## Zr₂SnC MAX phase in #194
DFT (PBEsol) results
resistivity at 300 K: 17.1 μΩ cm

## Cs₃BiF₆ in #225
HSE06 hybrid DFT results
theoretical least direct gap: 6.06 eV

## Cd₃BeTe₄ in #215
r2SCAN, of the electrons alone, at long wavelengths results
birefringence: 0.000
refractive index: 2.725

## L21 Pd₂HfAl
r2SCAN meta-GGA results
energy of formation: -0.83 eV per atom

## O3-NaScO₂ in #166
Boltzmann equation in r2SCAN results
mean lattice thermal conductivity in r2SCAN at 300 K: 12.6 W/(m K)
ratio of the best direction's lattice thermal conductivity to the worst's at 300 K by the Boltzmann equation in r2SCAN: 2.22
lattice thermal conductivity in its worst direction at 300 K by the Boltzmann equation in r2SCAN: 6.95 W/(m K)
mean width of the phonons, as a share of their frequency, at 300 K by the Boltzmann equation in r2SCAN: 1.7 %

## LuNi2Al in Fm-3m
PBEsol, Reuss's bound at 300 K results
Reuss bulk modulus at 300 K by PBEsol: 127 GPa

## ordered Mg₀.₇₅Cd₀.₂₅S in #215
HSE06 hybrid DFT results
theoretical least direct gap: 3.77 eV

## TaH₂ in #225
r2SCAN meta-GGA results
net moment: 0.00 μB per atom

## (101)-oriented ErPtSi surface in #62
r2SCAN meta-GGA results
work function: 3.15 eV

## YOBr in #129
r2SCAN+D4 results
volume: 20.5 Å³ per atom

## Nb4FeSi in P4/mcc
r2SCAN meta-GGA results
density: 7.79 g/cm³
energy above competing phases: 79 meV/atom
cohesive energy: 6.10 eV/atom
states at Fermi level: 0.91 per eV per atom

## KTlO₂ in #166
r2SCAN meta-GGA results
mean electron mass: 0.33 electron masses